Formula; Symmetry; Case; Theory; Result
Pt₂AgCu₅; Cmmm; -; EAM (force field); lowest optical phonon at the zone centre (negative if imaginary) 49.11 cm⁻¹
TaGeSi; Fdd2; uniaxial strain ε = +1% along [100]; PET-OMat-S (machine-learned potential); volume 15.7 Å³ per atom
ordered In₀.₅Ga₀.₂₅Al₀.₂₅N; Ama2; -; PBE; energy relative to the I-4 order 27.51 meV/atom
LaTaO₄ (lanthanum tantalate); Cmmm; -; r2SCAN0; calculated smallest direct gap 5.270 eV